Calculated properties

| Formula | Space group | Case | Theory | Remark | Result |
|---|---|---|---|---|---|
| gas-phase dissociative ionization e⁻ + LaCl2(NEt2) → LaCl2 + NEt2⁺ (rearranged) + 2 e⁻ | - | - | r²SCAN-D4//ωB97X-D3(BJ) | not checked against measurements | E_th (thermochemical, 0 K) 8.74 eV |
| bare Al(111) | - | C atom (bonded to 3 H and N; C-N 1.45 Å; one of 4 alike) of intact adsorbed Sn(NMe2)4, coverage 0.91 per nm² | PBEsol ΔSCF on r²SCAN+rVV10 geometries | its lab check passed, but had no case like this; partly dissociated, with a bond stretched by over 18%; at best metastable, as a reacted form is lower; the hole is probably overscreened in this small cell; a charge-transfer final state, so the main line may lie higher | C 1s BE (vs. E_F, one-point calibration to experiment) 285.71 eV |
| wurtzite AlN | - | vacancy–magnesium complex (V(N)–Mg(Al)), charge -1, spin 1/2, about Cs symmetry, nucleus: Mg with 3 N at 2.03 to 2.07 Å, part of the defect, 3.0 Å from the atom with the most spin | PBEsol on HSE06 geometries | the isotropic part lacks core polarization | ²⁵Mg Fermi contact term a_iso -0.65 MHz; b(²⁵Mg) = (A∥ − a)/2 -0.61 MHz |
| α-cristobalite SiO2(101) surface with 4.9 single silanol groups per nm² | - | Hf atom (in a molecule with no bond to the surface; bonded to 2 Cl and 10 C) of intact adsorbed HfCp2Cl2, surface coverage 0.61 nm⁻² | PBEsol ΔSCF on r²SCAN+rVV10 geometries | not checked against measurements; less sure for a transition metal in a compound | core-level Hf 4f7/2 binding-energy shift (relative to Hf bonded to 2 Cl and 10 C in gaseous HfCp2Cl2) 0.05 eV |
| OH-covered monoclinic HfO2(-111) (2.3 terminal OH nm⁻², 2.3 bridging OH nm⁻²) | - | band of the O-H stretch of OH bonded to Mo (one mode per cell) at the reacting site after the step O-MoO2Cl* + H2O → O-MoO2(OH)* + HCl (earlier: MoO2Cl2 binds at O-H and loses Cl as HCl), in-plane cell area of 1.3 nm² | r²SCAN+rVV10 | such values missed their lab check in r2SCAN+rVV10; the product may have lower forms | harmonic wavenumber 3806 cm^-1; ν_anh (Morse estimate) 3620 cm^-1; harmonic band position after H → D exchange 2771 cm^-1 |
| rutile SnO2 | P42/mnm, tetragonal | antimony–indium complex (Sb(Sn)–In(Sn)), charge +1, spin 1/2, about Cs symmetry, nucleus: Sn with 6 O at 2.05 to 2.08 Å, 4.77 Å from the atom with the most spin, mean of 2 alike | PBEsol on HSE06 geometries | the isotropic part lacks core polarization | isotropic ¹¹⁹Sn hyperfine coupling constant A_iso 25.7 MHz; anisotropic ¹¹⁹Sn hyperfine coupling constant b (A∥ = a + 2b) -0.17 MHz |
| gaseous Pd(OH)(hfac) | - | name: (hexafluoroacetylacetonato)(hydroxo)palladium | binary-encounter-Bethe (BEB) theory on Hartree-Fock orbitals with an ωB97M-V threshold | not checked against measurements | Maxwellian EII rate coefficient at kT_e = 2 eV 2e-16 m³/s; Maxwellian EII rate coefficient at kT_e = 3 eV 1.8e-15 m³/s; Maxwellian EII rate coefficient at kT_e = 5 eV 1.4e-14 m³/s; Maxwellian EII rate coefficient at kT_e = 10 eV 9.4e-14 m³/s |
| zinc-blende GaP | F-43m | Te on P's site next to a vacancy of P, in its lowest form at each charge | HSE | not checked against measurements | relaxation volume ΔV_rel of the 0 charge state -4.8 Å3; lowest (most negative or least positive) strain derivative of the formation energy among defect orientations, (001) biaxial tension, q = 0 -60 meV/%; maximum dE_f/dε over defect orientations for biaxial tensile strain in the (001) plane, charge state 0 209 meV/%; strain derivative of the defect formation energy for uniaxial stress along [110] (tensile strain positive), charge state 0, minimum over defect orientations -48 meV/%; strain derivative of the defect formation energy for uniaxial stress along [110] (tensile strain positive), charge state 0, maximum over defect orientations 116 meV/% |
| RhSi | Pnma, orthorhombic | Ir in solid solution, chemical potentials bounded by the elemental phases or spontaneous vacancy formation, competing compounds not considered | r²SCAN | not checked against measurements | Q_int (equilibrium, Rh-rich, from the most stable site) 4.03 eV; Q_int (equilibrium, Si-rich, from the most stable site) 5.72 eV |
| amorphous InGaZnO4 | - | Zn atom (bonded to 4 O; 3.79 Å from the defect) at an O vacancy with one H 4.0 Å away (charge -1; as H on metal; the missing O was bonded to 1 In, 1 Ga and 1 Zn; the metals nearest to the vacant site are Ga at 1.4 Å, In at 1.7 Å, Zn at 2.2 Å, Zn at 3.3 Å and In at 3.5 Å) | r²SCAN | such values missed their lab check; a learned potential made the glass; metals trap two of the electrons, and in HSE06 such forms are almost never as stable as charge +1 | zinc-67 quadrupolar coupling C_Q 17.5 MHz; η_Q 0.44 |
| m-phase HfO2(001) contacted on both sides by Ti3AlC(001) | - | added N atom (bonded to 1 Al at 1.93 Å, 2 Hf at 2.05 to 2.06 Å and 1 Ti at 2.23 Å; 1.7 Å into the monoclinic HfO2(001) from the electrode's outer plane) at N on O's site (1.7 Å into the monoclinic HfO2(001) from the electrode's outer plane) in a stack | LAK ΔSCF on r²SCAN geometries | atoms' shifts narrowly missed their lab check; one small model of the interface; atoms move off their sites; the stack's own moments are left out; the oxide's binding energies are probably too high | Fermi-level-referenced N 1s binding energy (calibrated with one measured line) 396.45 eV |
| amorphous In2O3 | - | In atom (bonded to 6 O; 2.52 Å from the defect) at an O vacancy holding one H (charge +1; as H on metal; the missing O was bonded to 4 In; nearest metals In at 2.3 Å, In at 2.4 Å, In at 2.5 Å, In at 2.5 Å and In at 3.0 Å) | LAK on r²SCAN geometries | such values missed their lab check, which had only other elements; a learned potential made the glass | quadrupole coupling constant C_Q of ¹¹⁵In 172 MHz |
| free-standing (001) slab of polar orthorhombic (Pca21) Hf0.5Zr0.5O2 with 6 cation layers | - | after uptake of 1 HF on each of the two surfaces of a 26 Å² cell, polar axis [001], Hf and Zr occupying alternate planes, face polarity assigned from the original cut | r²SCAN on r²SCAN+rVV10 geometries | not checked against measurements; the film left that phase as it relaxed, and what it became depends on the search | surface excess energy per unit area relative to the parent crystal and gaseous HF at 0 K, averaged over both sides 0.036 J/m2; formation energy relative to monoclinic P21/c bulk and gas-phase HF at 0 K 65.3 meV per cation |
| a-Y2Si2O7 | - | reaction Si-O + HF → Si-F + H-O of one molecule with one Si-O bond, one scissile bond (1.64 Å, chosen for a low TS), attacked Si center bound to 4 O, leaving-group O to 1 Si and 2 Y at 106° and 147° to the scissile bond | r²SCAN+rVV10 | this method missed its lab check on reaction energies; a learned potential made the glass; other bonds change too; the search is unsure in glasses with a metal; the molecule splits at another bond first | reaction energy relative to the gas-phase molecule and the pristine glass (negative = exothermic) -0.58 eV |
| fluorinated α-Al2O3(0001), with 10.2 F per nm² | - | ligand transfer F* + Hhfac → hfac* + HF, which hands hfac to a top Al atom (originally bonded to 2 O and 2 F), 1.37 nm² cell | RPBE//r²SCAN+rVV10 | r2SCAN+rVV10 missed its lab check on barriers; a more strongly bound state lies off this path; the starting site has a lower form | maximum energy climb along the path through desorption, from any state to a later one 1.12 eV |
| adsorbed SiCl3F on Si–Ti-terminated C54-TiSi2(131) (lattice constants ordered a < b < c) | - | - | RPBE//rev-vdW-DF2 | the same calculation in rev-vdW-DF2 missed its lab check | E_ads (negative if bound) 0.21 eV; formation energy referenced to gas-phase HF, SiH4, HCl and H2 -3.01 eV |